{"compound": "trigonal W2NiCoP4", "space_group": "No. 164", "method": "GGA-PBEsol", "volume per atom [Å^3/atom]": 13.0}
{"compound": "tetragonal SnMoW", "space_group": "No. 139", "system": "niobium incorporated on the molybdenum sublattice (Nb_Mo), 1 of 10 replaced", "method": "r²SCAN", "near-Fermi-level density of states (DOS, window half-width ≈ 0.4 eV) [states/eV per atom]": 0.371}
{"compound": "AsP3", "space_group": "R3m", "method": "rVV10", "near-Fermi-level density of states (DOS, window half-width ≈ 0.4 eV) [states/eV per atom]": 0.185}
{"compound": "trigonal WTa2N3", "space_group": "No. 157", "method": "GGA-PBEsol", "remark": "doubtful: the cell's symmetry or starting geometry may have kept it from a lower structure", "near-Fermi-level density of states (DOS, window half-width ≈ 0.4 eV) [states/eV per atom]": 0.511}
{"compound": "monoclinic VTeI", "space_group": "No. 11", "method": "rSCAN", "remark": "doubtful", "CBM effective mass [m₀]": 1.98}
{"compound": "trigonal H2Cd2O3", "space_group": "No. 164", "method": "GW (G0W0@PBE)", "calculated lowest direct bandgap [eV]": 1.777}
{"compound": "orthorhombic Ge2N2O", "space_group": "No. 36", "system": "rhenium incorporated on the germanium sublattice (Re_Ge), Re doping level: 25%", "method": "vdW-DF-C09", "net μ_spin per cell [μ_B]": 0.996, "largest on-site spin moment [μ_B]": 0.654}
{"compound": "SnInPd4Ca2", "system": "film, in (10-10) orientation,, ≈8 Å thick, Ca → Sr substitution at the outermost Ca sites", "method": "GGA-PBEsol", "remark": "doubtful", "near-Fermi-level density of states (DOS, window half-width ≈ 0.2 eV) [states/eV per atom]": 0.483}
{"compound": "monoclinic Bi3RhMn", "space_group": "No. 12", "system": "zinc incorporated on the manganese sublattice (Zn_Mn) (10-fold site), 1 of 6 replaced", "method": "r²SCAN", "lattice parameter along the a axis [angstrom]": 8.862, "cell parameter along the b axis [angstrom]": 14.01, "lattice constant c [angstrom]": 4.155, "average nearest-neighbor distance at the 2-coordinate dopant site [angstrom]": 2.534, "change in average atomic volume [%]": -0.188}
{"compound": "monoclinic Bi4Sn4RbCs3", "space_group": "No. 8", "method": "r²SCAN", "mixing enthalpy with respect to P63mc CsSnBi and P63mc RbSnBi [meV atom⁻¹]": 1.102}
{"compound": "SrPb2Te3", "space_group": "C2/m", "method": "r²SCAN", "calculated band gap Eg [eV]": 1.58}
{"compound": "(100) orthorhombic Pd2Mo surface", "space_group": "No. 63", "system": "16.4-Å-thick slab", "method": "GGA-PBEsol", "work function Φ [eV]": 5.14}
{"compound": "MgRh3B", "space_group": "Pm-3m", "method": "GGA-PBEsol", "Poisson's ratio from the Hill-averaged bulk and shear moduli": 0.269}
{"compound": "chalcopyrite GaCuS2", "system": "selenium incorporated on the gallium sublattice (Se_Ga), Se doping level: 25%", "method": "r²SCAN", "lattice parameter along the a axis [angstrom]": 5.348, "lattice constant c [angstrom]": 10.79, "average nearest-neighbor distance at the 4-coordinate dopant site [angstrom]": 2.597, "change in average atomic volume [%]": 3.726}
{"compound": "tetragonal Pt4Rh4Mo", "space_group": "No. 139", "system": "neutral vacancy on the platinum sublattice (V_Pt), 27-atom supercell", "method": "r²SCAN", "mean outward NN displacement Δr around the defect [angstrom]": -0.065, "maximum atomic displacement in the host lattice [angstrom]": 0.123}
{"compound": "monoclinic Co5WTiTa5", "space_group": "No. 8", "method": "GGA-PBEsol", "remark": "not the ground state", "average distance d_avg from Ti to the 14 nearest atoms [angstrom]": 2.804, "average distance d_avg from Ta to the 14 nearest atoms [angstrom]": 2.826}
{"compound": "monoclinic AlAgS2O8", "space_group": "No. 12", "method": "DFT-LDA", "remark": "doubtful: it includes the strain energy of another functional's geometry", "formation energy per atom [eV/atom]": -1.86}
{"compound": "tetragonal Au2Ta3", "space_group": "No. 139", "system": "neutral vacancy on the tantalum sublattice (V_Ta) (next to 2 Au and 12 Ta), 25-atom supercell", "method": "BEEF-vdW", "near-Fermi-level density of states (DOS, window half-width ≈ 0.4 eV) [states/eV per atom]": 0.625}
{"compound": "orthorhombic Al4PAsSb2", "space_group": "No. 38", "method": "GGA-PBEsol", "B0 [GPa]": 64}
{"compound": "orthorhombic MoNbTaZrS8", "space_group": "No. 25", "method": "r2SCAN+D3(BJ)", "volume per atom [Å^3/atom]": 19.9}
{"compound": "rhombohedral Cr2Ti2C3N", "space_group": "No. 166", "system": "neutral vacancy on the carbon sublattice (V_C) (next to 6 Cr), 32-atom supercell", "method": "r²SCAN", "near-Fermi-level density of states (DOS, window half-width ≈ 0.4 eV) [states/eV per atom]": 0.460, "spin polarization near the Fermi level [%]": 31.15, "net μ_spin per cell [μ_B]": 12.51, "largest on-site spin moment [μ_B]": 1.893}
{"compound": "(001) orthorhombic AlNi3 surface", "space_group": "No. 59", "system": "12.8-Å-thick slab", "method": "HSEsol", "remark": "doubtful: it includes the strain energy of another functional's geometry", "surface energy per unit area [J/m²]": 2.23}
{"compound": "monoclinic SnIn13P8As4Sb2", "space_group": "No. 5", "method": "HSE", "calculated largest Eg near the Fermi energy [eV]": 0.310, "calculated energy of the lowest unoccupied state relative to the highest occupied state [eV]": 0.000}
{"compound": "MnAsSe4", "system": "titanium incorporated on the manganese sublattice (Ti_Mn) in a sheet, Ti doping level: 16.7%", "method": "r²SCAN", "work function Φ [eV]": 5.59}
{"compound": "CdSiSb2", "system": "(110) film, about 9 Å thick (on the ordered crystal's own axes), with Bi for the outermost Sb", "method": "SG4", "VBM depth below vacuum [eV]": 4.25}
{"compound": "(111) cubic Tl3Sr surface", "space_group": "No. 221", "system": "14.1-Å-thick slab", "method": "r²SCAN", "near-Fermi-level density of states (DOS, window half-width ≈ 0.2 eV) [states/eV per atom]": 0.553}
{"compound": "FePtNi2", "space_group": "I-4m2", "method": "MACE-MPA-0 (machine-learned potential)", "B0 [GPa]": 212}
{"compound": "HfAt4", "space_group": "P-1", "system": "V substituting for Hf, 1 in 6", "method": "HSE06+D3(BJ)", "calculated energy of the lowest unoccupied state relative to the highest occupied state [eV]": 0.045, "net μ_spin per cell [μ_B]": 1, "largest on-site spin moment [μ_B]": 1.996}
{"compound": "(10-11) hcp Ag surface", "space_group": "No. 194", "system": "6.6-Å-thick slab", "method": "BEEF-vdW", "work function Φ [eV]": 4.57, "expt.": "Ag (Fm-3m): work function 4.64 eV"}
{"compound": "RaSrBr4", "space_group": "R-3m", "system": "Na substituting for Sr, 1 in 4", "method": "TASK", "remark": "doubtful: the moment doesn't fit the electron count, so bands are partly filled on this k-mesh", "net μ_spin per cell [μ_B]": 0.545, "largest on-site spin moment [μ_B]": 0.046}
{"compound": "orthorhombic Si2CN4", "space_group": "No. 41", "system": "rhodium incorporated on the silicon sublattice (Rh_Si), Rh doping level: 6.25%", "method": "WC", "net μ_spin per cell [μ_B]": 1, "largest on-site spin moment [μ_B]": 0.393}
{"compound": "orthorhombic MgSe", "space_group": "No. 59", "system": "silver incorporated on the magnesium sublattice (Ag_Mg) (site 2 of 2), 1 of 24 replaced", "method": "GGA-PBEsol", "net μ_spin per cell [μ_B]": 1, "largest on-site spin moment [μ_B]": 0.191}